ZrPdAuZn (F-43m, #216)
functional: r2SCAN
energy of formation: -0.58 eV per atom

CaZrB<sub>4</sub> (P6/mmm, #191)
functional: optB88-vdW
energy of formation: -0.64 eV per atom

Sc<sub>2</sub>Co<sub>2</sub>Al (Immm, #71)
functional: r2SCAN
energy of formation: -0.38 eV per atom

Cu<sub>3</sub>AuI<sub>4</sub> (P-43m, #215)
functional: N12
energy of formation: -0.10 eV per atom

Ga2Al2BSb5 (R3m)
functional: r²SCAN-L
energy of formation: -0.03 eV per atom

AuCdI<sub>3</sub> (C2/m, #12)
functional: vdW-DF2
energy of formation: -0.60 eV per atom

TiMoN (P4/nmm)
functional: r2SCAN
energy of formation: -1.19 eV per atom

Be2MgCdSe4 (I-4)
functional: PBEsol
energy of formation: -0.82 eV per atom

K<sub>2</sub>HfH<sub>6</sub> (P-62m, #189)
functional: HSE06
energy of formation: -0.39 eV per atom

LiLa<sub>2</sub>CuO<sub>2</sub>S<sub>2</sub> (P-4m2, #115)
functional: PBEsol+D3
energy of formation: -2.52 eV per atom

Ta<sub>2</sub>TiVN<sub>4</sub> (P4mm, #99)
functional: vdW-DF3-opt2
remark: doubtful: it includes the strain energy of another functional's geometry
energy of formation: -1.34 eV per atom

In<sub>2</sub>B<sub>2</sub>P<sub>3</sub>As (P-4m2, #115)
functional: OFR2
energy of formation: 0.01 eV per atom

NaLi<sub>2</sub>SbBr<sub>6</sub> (R-3, #148)
functional: PBEsol+D3(BJ)
energy of formation: -1.49 eV per atom

RuRh<sub>2</sub>Zn (I-4m2, #119)
functional: r2SCAN
energy of formation: -0.06 eV per atom

C54 titanium digermanide
functional: r2SCAN
energy of formation: -0.40 eV per atom

Al<sub>4</sub>Se<sub>3</sub>Po<sub>2</sub> (C2/m, #12)
functional: r²SCAN+SOC
energy of formation: -0.39 eV per atom

Zr<sub>3</sub>Ge (Pm-3m, #221)
functional: r²SCAN+rVV10
energy of formation: -0.42 eV per atom

LaAg<sub>3</sub>Ga (Cm, #8)
functional: LDA
remark: doubtful: it includes the strain energy of another functional's geometry
energy of formation: -0.28 eV per atom

Ti<sub>2</sub>NbRh<sub>3</sub> (P4/mmm, #123)
functional: HSE06
energy of formation: -0.81 eV per atom

AlB4N5 (I-4m2)
functional: r²SCAN+D3(BJ)-ATM
energy of formation: -1.21 eV per atom

In<sub>2</sub>Ga<sub>3</sub>Sb<sub>5</sub> (I-4m2, #119)
functional: PET-MAD-S 1.6+D3(BJ) (machine-learned potential)
energy of formation: -0.19 eV per atom

Cd2Zn6S5Se3 (P3m1)
functional: HSE06
remark: doubtful: it includes the strain energy of another functional's geometry
energy of formation: -0.87 eV per atom

Ge<sub>4</sub>As<sub>3</sub>P (I4mm, #107)
functional: PBEsol
energy of formation: 0.02 eV per atom

Ba<sub>2</sub>Zn<sub>2</sub>SiIn (P-6m2, #187)
functional: r2SCAN
energy of formation: -0.41 eV per atom